crystal  space group  method  remark  energy of mixing ΔE_mix (reference states: CsNaTiO3 and RbNaTiO3, both in space group Cmcm) [meV per atom]
CsRbNa2Ti2O6  Amm2  MACE-MPA-0 (machine-learned potential)  doubtful: the cell and its end members may not have kept one structure  3.045